{"compound": "reaction RuCp2* → Ru(cyclo[CCHCHCHCH])(Cp)* + H* on Ru(0001) precovered with 5.0 O per nm²", "system": "1.59 nm² cell", "method": "optB88-vdW//rev-vdW-DF2", "remark": "the same calculation in rev-vdW-DF2 missed its lab check on clean surfaces' barriers; any barrier to entering the layer is left out", "energy of the transition state relative to the gas-phase reactant [eV]": -0.66}
{"compound": "reaction cyclo[C(CH3)(SiI)CHCHCHCH]* → (MeCp)* + SiI* on Si-terminated ZrSi2(021) (axes c < a < b)", "method": "optB88-vdW//rev-vdW-DF2", "remark": "not checked against measurements", "reaction energy (each species adsorbed separately) [eV]": -0.77}
{"compound": "clean (100) surface of MgO", "system": "recoil ejection of O from the surface, kick 25° from the outward normal at a random open azimuth to the O atom, which has 5 O-Mg bonds to the surface and is outermost, 1.41 nm² cell at 0 K", "method": "r2SCAN molecular dynamics", "remark": "not checked against measurements", "outward kinetic energy left to the O once it has escaped (estimated after a recoil of 13.17 eV) [eV]": 0.68, "outward kinetic energy left to the O once it has escaped (estimated after a recoil of 15.02 eV) [eV]": 2.41}
{"compound": "zinc-blende ZnSe", "space_group": "F-43m", "system": "Mo in an interstitial position", "method": "HSE", "remark": "a lower state may be missing; this method missed its lab check on levels", "zero phonon line (hole capture at charge +1) [eV]": 1.36, "relaxation energy (hole capture at charge +1) [eV]": 0.29, "mean phonon energy (hole capture at charge +1) [meV]": 24, "lower bound on the Huang Rhys factor (hole capture at charge +1)": 11.9, "classical barrier to nonradiative capture (hole capture at charge +1) [eV]": 1.00, "emission peak if radiative (hole capture at charge +1) [eV]": 1.07}
{"compound": "Cu substituting for one Rh atom at a depth of 4.3 Å in Rh(111)", "method": "r2SCAN+rVV10 on rescaled rev-vdW-DF2 geometries", "remark": "the same calculation in rev-vdW-DF2 missed its lab check on pure metals; the slab may have a lower magnetic state", "substitution energy (Cu taken from solid Cu, Rh returned to solid Rh) [eV]": 0.52}
{"compound": "amorphous Al2O3 surface with an OH density of 7.2 nm⁻²", "system": "reaction Mo(cht)(CO)3 → Mo(cht)(CO)2* + CO (Mo(cht)(CO)3 = tricarbonyl(cycloheptatriene)molybdenum) at a full inhibitor layer of butylphosphonic acid (bound by BuPO3H2 + OH* → PC4H10O3* + H2O; 5.4 per nm²), 1.11 nm² cell, gas at 10 Pa", "method": "transition-state theory on r2SCAN+rVV10", "remark": "not checked against measurements; from a constrained structure, not a true saddle; one patch of a glass that a learned potential made; the final products' energy is unknown; the reference layer relaxed to a lower form; the slab has a lower form; with estimated vibrations", "log10 of the net rate per site in s⁻¹, ignoring competing reactions (150 °C)": -154.4, "log10 of the net rate per site in s⁻¹, ignoring competing reactions (250 °C)": -125.3, "log10 of the net rate per site in s⁻¹, ignoring competing reactions (350 °C)": -105.5}
{"compound": "polar tetragonal (P4mm) KNbO3(001) slab between the (001) faces of two short-circuited aluminum electrodes", "system": "16 cation planes thick, ending in NbO2 below and KO above, fcc Al strained to fit the film, abrupt single-domain model, polarized toward the top interface, planes counted from the interface that the polarization points away from", "method": "r2SCAN+rVV10", "remark": "not checked against measurements; an electrode reconstructed", "mean cation Bader charge in cation plane 7 [e]": 2.84, "mean cation Bader charge in cation plane 8 [e]": 0.83, "mean cation Bader charge in cation plane 9 [e]": 2.83, "mean cation Bader charge in cation plane 10 [e]": 0.83, "mean cation Bader charge in cation plane 11 [e]": 2.83, "mean cation Bader charge in cation plane 12 [e]": 0.83}
{"compound": "free-standing 1T-SnS2 monolayer with P at the Sn site", "method": "r2SCAN+rVV10 + spin-orbit coupling", "remark": "such values missed their lab check", "transition level above valence band (+2/+1) [eV]": -0.80, "transition level below conduction band (+2/+1) [eV]": 2.75, "transition level relative to the vacuum level (+2/+1) [eV]": -7.91, "transition level above valence band (+1/0) [eV]": 1.00, "transition level below conduction band (+1/0) [eV]": 0.96, "transition level relative to the vacuum level (+1/0) [eV]": -6.11}